Computed values

crystal; case; functional; remark; log k (base 10, s⁻¹), 400 °C; log k (base 10, s⁻¹), 600 °C; log k (base 10, s⁻¹), 800 °C; log k (base 10, s⁻¹), 1000 °C
otherwise clean 2×2 adatom reconstruction of Si(111); reaction H* + H* → H2(g) (recombinative desorption) at an adatom and the nearest rest atom (Ge-H and Ge-H), A = 1.54 nm² per surface cell; transition-state theory on r2SCAN+rVV10; "this method missed its lab check on barriers; its electronic state is in doubt"; 0.6; 3.6; 5.5; 6.8